DFT results

Within r2SCAN+rVV10, for the best-conducting or the mean polarisation, La2Sb (space group I4/mmm) (remark: above a zero of ε1 at 2.02 eV that is too damped to count) is found to have a lowest plasmon excitation energy (polarization-averaged or polarized along the best-conducting direction) of 11.50 eV.

MoSi2O6 (space group C2/c) was studied in Boltzmann equation in r2SCAN+U, where its proportion of κ_lat due to intermode phonon tunnelling at 300 K (Boltzmann transport, r²SCAN+U) equals 9.35 % and its mean relative phonon linewidth at 300 K (BTE, r2SCAN+U) equals 2.02 %.

Within Boltzmann equation in r2SCAN, with Lu's mass set to 66, LuZn3GaO6 (space group R3m) (temperature: 300, mass of: Lu, mass: 66.0) is found to have a κl,avg (300 K, BTE, r2SCAN, mass of one element modified) of 18.32 W/mK, a lattice thermal conductivity along the most conductive direction at 300 K (BTE, r2SCAN, atomic mass of one element changed) of 22.61 W/mK, a r2SCAN BTE phonon thermal conductivity κph in the direction of poorest heat conduction at 300 K, with one element assigned a different mass of 9.75 W/mK, a ratio of κph along the most conductive direction to that along the least conductive at 300 K with one element assigned a different mass (Boltzmann transport, r²SCAN meta-GGA) of 2.32, an orientationally averaged lattice thermal conductivity κl at 300 K with monoisotopic elements and mass substitution on one species (Peierls–Boltzmann equation, r2SCAN) of 19.02 W/mK and a mean phonon Γ/ω at 300 K (r2SCAN BTE, atomic mass of one species altered) of 1.40 %.

Within the Bethe-Salpeter equation (on r2SCAN's bands, from G0W0's gap), indium orthoniobate (space group P2/c) is found to have a theoretical lowest dipole-allowed excitonic transition energy (using the G_0W_0 gap) of 4.55 eV.

MnPd4Au3 (space group I4/mmm) was studied in r2SCAN, from the optical spectrum, where its plasma frequency of the conduction electrons equals 5.34 eV.

Within HSE06+D3, strontium hydroxide chloride (space group P63mc) is found to have a HSE06 maximum zone-center phonon frequency without the non-analytical term correction of 3830 cm-1, a HSE06-calculated ratio of the strongest infrared line's strength to the summed strength of all lines of 38 %, a HSE06 IIR of the most intense line of 430 km/mol per formula unit, a volume-normalised total infrared band strength at the HSE06 level of 15.76 km/mol per Å³ and a strongest IR-active phonon frequency from the HSE06 hybrid functional of 619 cm-1.

Within r2SCAN+DMFT at 600 K with a fixed double counting, FeZn2 (space group Cmcm) is found to have a sensitivity of the electrical resistivity to a factor-of-ten decrease in the assumed scattering rate of 6 %, a paramagnetic-state power factor at 600 K from dynamical mean-field theory of 1.7 μW/(cm K²) and an electronic contribution to the thermal conductivity of the paramagnetic phase at 600 K (DMFT) of 11.4 W/mK.

CdInAlTe4 (space group I-4) (temperature: 900, carriers: electrons, doping: 19) was studied in r2SCAN, where its AMSET electron mobility along the second-best axis at 900 K equals 21 cm²/(V s), its polar optical phonon (POP) fraction of intrinsic electron scattering at 900 K equals 96 %, its polar optical phonon scattering rate of electrons in the pure crystal at 900 K equals 178.0 per ps, its AMSET carrier mobility at an n-type doping level of 10¹⁹ cm⁻³ and T = 900 K equals 14 cm²/(V s), its n-type electrical conductivity from AMSET at a carrier density of 10¹⁹ cm⁻³ and T = 900 K equals 23 S/cm and its peak n-type thermoelectric power factor S²σ at 900 K along the most favorable axis, from AMSET equals 19.1 μW/(cm K²).